Computed values

When V_W⁰ in MoWCSi (space group P3m1, no. 156) (36-site supercell, all Δμ = 0 relative to the elemental phases) is calculated with vdW-DF-cx (remark: doubtful: it includes the strain energy of another functional's geometry), the formation energy is 3.27 eV.